Calculated properties

When ordered ZnSe<sub>0.2</sub>Te<sub>0.8</sub> (#8) (+3% [001] uniaxial strain, lateral dimensions fixed) is calculated with PBEsol, the m<sub>e</sub>* is 0.08 mₑ.
We ran LDA on BaZn<sub>7</sub>O<sub>8</sub> (#156) and found that its m<sub>e</sub>* is 0.18 mₑ.
When CaMoO<sub>4</sub> (#88) (at 16 GPa) is calculated with TASK, the m<sub>e</sub>* is 3.63 mₑ.
When In<sub>2</sub>GaAl<sub>2</sub>N<sub>5</sub> (#119) is calculated with r2SCAN, the m<sub>e</sub>* is 0.19 mₑ.